| Formula | Space group | Case | Theory | Volume [Å³ per atom] |
|---|---|---|---|---|
| Co3NiSi8 | C2/m | +0.8% biaxial strain in the (100) plane | GGA-PBE | 13 |